Nb₂Ta₂CN₂ [Imm2, no. 44] by SevenNet-0 (machine-learned potential) → wavenumber of the lowest-lying optical phonon at the Brillouin zone centre (negative if imaginary) 61.65 1/cm
Ta3Nb5 [P4/mmm] by DFT (r2SCAN) → a-axis length 3.306 Å, c-axis length 13.21 Å, mass per unit volume 11.59 g/cm³, avg. NN distance rNN 2.855 Å
Li₂ZnSnTe₄ [I4̄2m, no. 121] by DFT-PBEsol (remark: without LO-TO splitting) → top zone-centre optical mode 339 1/cm
gallium [R3̄m, no. 166] by hybrid DFT (HSE06) → wavenumber of the lowest-lying optical phonon at the Brillouin zone centre (negative if imaginary) 37.03 1/cm